DFT results

According to r2SCAN ΔSCF on r2SCAN+rVV10 geometries, a surface Hf atom (bonded to 4 O, and to 2 Cl of the adsorbate; 0.8 Å below the adsorbate-free surface's top heavy atom) beside intact adsorbed ZrCl4 on bare monoclinic HfO2(001) (coverage 0.95 per nm²) (remark: its lab check passed, but had no case like this; the surface is metastable, as it has a lower form; partly dissociated, with a bond stretched by over 18%; its calibration, in a metal, may not carry over; a bond of the surface opens; less sure for a transition metal in a compound) has a core-level Hf 4f7/2 binding energy (from the vacuum level of the adsorbate-free surface, calibrated to one measured line) of 22.41 eV.